* ThTe<sub>3</sub> [P2<sub>1</sub>/m, monoclinic]: r²SCAN+rVV10 with independent particles and G0W0's gap, at 1064 nm birefringence Δn at 1064 nm for a photon energy below the direct gap 1.109, n at 1064 nm (for ħω < direct E<sub>g</sub>) 3.27
* InGeTe<sub>3</sub> [P-31m, trigonal]: r²SCAN+rVV10 with independent particles and G0W0's gap, at 1064 nm birefringence Δn at 1064 nm for a photon energy below the direct gap 0.387, n at 1064 nm (for ħω < direct E<sub>g</sub>) 3.61
* BaAlSnH [P3m1, trigonal]: r²SCAN with independent particles and G0W0's gap, at 1064 nm birefringence Δn at 1064 nm for a photon energy below the direct gap 0.558, n at 1064 nm (for ħω < direct E<sub>g</sub>) 3.74
* antifluorite Mg<sub>2</sub>Si: r²SCAN with independent particles and G0W0's gap, at 1064 nm birefringence Δn at 1064 nm for a photon energy below the direct gap 0.000, n at 1064 nm (for ħω < direct E<sub>g</sub>) 3.77